r2SCAN predicts that Ti2CoIn (P-1) has a density of states within about 0.4 eV of the Fermi energy of 0.799 states/eV per atom. MACE-MPA-0 (machine-learned potential) gives monoclinic Co6Fe3NiPd5 (Cm) a bulk elastic modulus of 166 GPa. LDA predicts that a neutral missing Ba atom (VBa) in rhombohedral Ba2PPd6Si (R-3m) (relative to the pure elements, supercell of 30 atoms) (remark: doubtful: it includes the strain energy of another functional's geometry) has a defect formation energy of 4.54 eV. PBEsol predicts that orthorhombic Hf3O8Si (Immm) has a Debye temperature ΘD from the average sound velocity of 528.2 K.